First-principles data

Q: What does detailed balance with unit sticking on r2SCAN+rVV10//rev-vdW-DF2 give for Mo(321) with adsorbed SiH<sub>2</sub>Br<sub>2</sub> (remark: the same calculation in rev-vdW-DF2 missed its lab check on binding energies; some starts fell apart, so it may be short-lived)?
A: The log10 of the thermal desorption rate constant k<sub>des</sub> in s⁻¹ at 200 °C is 4.6, the log10 of the thermal desorption rate constant k<sub>des</sub> in s⁻¹ at 300 °C is 6.5 and the log10 of the thermal desorption rate constant k<sub>des</sub> in s⁻¹ at 400 °C is 7.9.

Q: What does detailed balance with unit sticking on r2SCAN+rVV10//rev-vdW-DF2 give for cyclo[C(CH(CH<sub>3</sub>)<sub>2</sub>)CH<sub>2</sub>CH<sub>2</sub>C(CH<sub>3</sub>)CHCH]* on Ru(10-15) (remark: the same calculation in rev-vdW-DF2 missed its lab check on binding energies)?
A: The log10 of the thermal desorption rate constant k<sub>des</sub> in s⁻¹ at 200 °C is -21.4, the log10 of the thermal desorption rate constant k<sub>des</sub> in s⁻¹ at 300 °C is -14.3 and the log10 of the thermal desorption rate constant k<sub>des</sub> in s⁻¹ at 400 °C is -9.3.